{"formula": "orthorhombic Y3GaO6", "sg": "#36", "xc": "r2SCAN+rVV10", "formation enthalpy [eV per atom]": -3.50}
{"formula": "cubic LuIr2", "sg": "#227", "xc": "r2SCAN meta-GGA", "formation enthalpy [eV per atom]": -0.88}
{"formula": "BaPd5Sb2", "sg": "Immm", "xc": "r2SCAN meta-GGA", "formation enthalpy [eV per atom]": -0.58}
{"formula": "orthorhombic Pd2Se3", "sg": "#59", "xc": "r2SCAN+rVV10", "formation enthalpy [eV per atom]": -0.31}